r2SCAN+U+rVV10 gives CuMoO4-III (P-1) a modulus of rigidity (G) of 58 GPa and a Young modulus of 150 GPa.
HSE06, as a correction to r2SCAN+rVV10 gives the (001) surface of W2Mo7Se5S61 (P1) (against: water) an ionization potential from the HSE06 hybrid functional of 6.17 eV and an E_vac − EC (HSE06) of 3.80 eV.
r²SCAN gives the (001) surface of Zr2AlSi3 (Amm2) a surface energy σ of 1.53 J m-2.
HSE06 predicts that Ba2O(O2) (P4/nmm) has a theoretical minimum direct band gap of 3.20 eV and a theoretical electronic band gap Eg with SOC included of 2.82 eV.
r²SCAN predicts that the (111) surface of LaSi2 (P42/mmc) has a surface energy σ of 0.79 J m-2.
r2SCAN+rVV10 gives CsSbS2 (C2/c) a ΔEf of -0.87 eV/atom.
r²SCAN gives pyrochlore Pb2Gd2O7 a bulk elastic modulus of 157 GPa.
r²SCAN gives Mg3Ni3Al2 (P4/mmm) a modulus of rigidity (G) of 56 GPa and a Young modulus of 138 GPa.
r²SCAN predicts that the (130) surface of Ti3BO (Cmcm) has a surface energy σ of 2.04 J m-2.
r²SCAN gives a neutral N monovacancy in Hf3Zr2Nb3N8 (Cmme) (N-rich regime) an E_f of 0.79 eV.
r²SCAN gives TiTa3N4 (P-6m2) a cell volume per atom of 10.5 A^3/atom.
r²SCAN predicts that Pt3Ge2 (Ibam) has a magnetic moment per atom of 0.00 Bohr magnetons per atom.
r²SCAN predicts that the (0001) surface of CsScHf3N5 (R3m) has a surface energy σ of 1.08 J m-2.
HSE06 predicts that Ga2Se5 (C2/m) has a theoretical minimum direct band gap of 2.25 eV and a theoretical electronic band gap Eg with SOC included of 1.83 eV.
r²SCAN gives Zr3Bi2N2 (P-3m1) a cell volume per atom of 19.2 A^3/atom.
r²SCAN predicts that Ba3LaHf2Zr2O12 (R-3) has a ΔEf of -3.57 eV/atom.
r²SCAN predicts that the (104) surface of Sr2CdS2F2 (P42/nmc) has a surface energy σ of 0.60 J m-2.
r²SCAN predicts that MgHfS2 (P63/mmc) has an electronic contribution to the dielectric constant from r2SCAN of 12.64.
r²SCAN gives SiS2 (Fdd2) an electronic contribution to the dielectric constant from r2SCAN of 4.38.
r²SCAN predicts that the (100) surface of NaSc7V7O28(ClO4) (Fmm2) has a surface energy σ of 0.50 J m-2.
r²SCAN gives MgTi2B6 (P6/mmm) a cell volume per atom of 8.9 A^3/atom.
r²SCAN gives CaPb3 (Pm-3m) a ΔEf of -0.41 eV/atom.
r²SCAN predicts that Ni3Sn4 (C2/m) has a bulk elastic modulus of 113 GPa.
r2SCAN+rVV10 gives K8Hg2In5VTe16 (Cmm2) a cell volume per atom of 33.4 A^3/atom.
r²SCAN predicts that ZrRhSb (Pnma) has a mass density of 9.15 g/cm³, an energy relative to competing phases of 235 meV/atom, an atomisation energy per atom of 5.46 eV/atom and an electronic density of states at the Fermi level N(EF) of 0.08 per eV per atom.
r²SCAN gives Zr4Co7Sn4 (I-42m) (remark: the magnetic order is undecided) a magnetic moment per atom of 0.44 Bohr magnetons per atom.
HSE06 predicts that SrEuCu4O8 (I-4m2) has a magnetic moment per atom of 0.50 Bohr magnetons per atom.
r²SCAN gives TaFeIr2Al2 (P-3m1) a signed spin polarisation of the current (majority +, minority −) of 0.00 %, a lowest Drude plasma frequency in any crystal direction of 2.85 eV, a maximum directional plasma frequency ωp,max of 3.02 eV, a ρ × λ of 20.5 10⁻¹⁶ Ω m², a product of bulk resistivity and mean free path along the most favourable axis of 19.8 10⁻¹⁶ Ω m² and a resistivity times electron mean free path along the axis where the product is largest of 22.2 10⁻¹⁶ Ω m².
r2SCAN+U gives Ca2Nd2FeNb3O14 (P2/c) a ΔEf of -3.22 eV/atom.
r²SCAN predicts that BaSrCaMoO6 (F-43m) has a mass density of 5.27 g/cm³, an energy relative to competing phases of 37 meV/atom and an atomisation energy per atom of 5.76 eV/atom.
r²SCAN predicts that Y2RuO6 (P21/c) has a modulus of rigidity (G) of 46 GPa and a Young modulus of 116 GPa.
r²SCAN predicts that Hf4Zr2N5 (C2/m) has a ΔEf of -1.76 eV/atom.